Computed values

Calculations on a Sc–F defect pair (Sc_Hf–F_O) in monoclinic HfO2 (P21/c) (charge -1, spin 1/2, on the O site with 3 Hf at a mean 2.08 Å, about C1 symmetry, nucleus: Hf with 7 O at 2.04 to 2.26 Å, 5.67 Å from the atom with the most spin) with HSE06 hybrid DFT (remark: hardly checked against measurements for such a metal; the orbital term is left out, and may be large; the isotropic part lacks core polarization) yield a ¹⁷⁷Hf isotropic hyperfine parameter a_iso of 17.8 MHz and a dipolar ¹⁷⁷Hf hyperfine coupling constant T (A∥ = a_iso + 2T) of -0.44 MHz.
Calculations on a F–Al defect pair (F_O–Al_Hf) in ZrHfO4 (Pc) (polar orthorhombic phase, Hf and Zr in alternate (001) planes, charge +1, spin 1/2, on the O site with 2 Hf and 1 Zr at a mean 2.11 Å, about C1 symmetry, nucleus: Hf with 7 O at 2.01 to 2.46 Å, 2.46 Å from the atom with the most spin) with HSE06 hybrid DFT (remark: a lower, rearranged state exists; the isotropic part lacks core polarization) yield a ¹⁷⁷Hf isotropic hyperfine parameter a_iso of -8.60 MHz and a dipolar ¹⁷⁷Hf hyperfine coupling constant T (A∥ = a_iso + 2T) of -0.62 MHz.